Calculated properties

* KAsHf2O6 [Amm2], at 9 GPa: PBEsol V/N 13.0 A^3/atom